At the r2SCAN-D4//ωB97X-D3(BJ) level, gaseous CoOF⁺ (quartet, cation of: fluorooxocobalt) (remark: the doublet is spin-contaminated, so the true gap may differ much; a ground state's spin is unsure) shows an electronic energy difference E(doublet) − E(quartet) of 0.61 eV.

According to transition-state theory on r2SCAN+rVV10, dichlorobis(cyclopentadienyl)hafnium adsorbed on a full inhibitor layer of aniline (bound by aniline → C6H6N* + ½ H2; 2.0 per nm²) on bare W(110) (1.48 nm² cell) (remark: not checked against measurements; with estimated vibrations) has an activation energy of non-dissociative desorption at 250 °C (Arrhenius) of 1.08 eV, a log10 of the prefactor of molecular desorption in s⁻¹ at 250 °C of 18.8, a decadic logarithm of the molecular desorption rate constant in s⁻¹ at 150 °C of 5.9, a decadic logarithm of the molecular desorption rate constant in s⁻¹ at 250 °C of 8.4 and a decadic logarithm of the molecular desorption rate constant in s⁻¹ at 350 °C of 10.0.

At the r2SCAN+rVV10 level, the etch step (*O)3Si(OCH3) + HCl(g) → (*O)2SiCl(OCH3) + *OH (HCl breaking the Si-O back bond) on α-cristobalite SiO2(101) with 4.9 single silanols per nm² (1.63 nm² cell) shows a ZPE correction to the activation energy from the adsorbed state of 0.07 eV, a zero-point energy correction to the TS energy with respect to the isolated reactants of 0.12 eV, a ΔE_ZPE of adsorption into the pre-reaction state of 0.05 eV and a zero-point energy difference, product minus isolated reactants of 0.12 eV.

According to PBE0-D3(BJ)//ωB97X-D3(BJ), dissociative electron capture by gaseous IrO2F2 to give IrO2F + F⁻ (remark: not checked against measurements) has a 0 K thermochemical threshold energy of -1.02 eV.